Calculated properties

With HSE06 hybrid DFT, we obtain for N on O's site near the interface of amorphous Al2O3 on amorphous InGaZn4O7 (2.2 Å into the amorphous InGaZn4O7 from interface 1) (remark: one site in one model; a metastable level; the glass itself may hold the carrier; this method missed its lab check) a trap energy E$_{T}$ − E$_{V}$ for the +1/0 transition, with respect to the a-InGaZn$_{4}$O$_{7}$ valence band of 0.69 eV.
Calculations on substitutional C on an O site with added H near the amorphous HfO$_{2}$/amorphous InGaZn$_{4}$O$_{7}$ interface (6.2 Å into the amorphous InGaZn4O7 from interface 1) with HSE06 hybrid DFT (remark: one site in one model; one charge is only metastable; the glass itself may hold the carrier; includes a wider rearrangement of the stack; an unsure charge correction; this method missed its lab check) yield a trap energy E$_{T}$ − E$_{V}$ for the +7/+5 transition, with respect to the a-InGaZn$_{4}$O$_{7}$ valence band of 3.18 eV.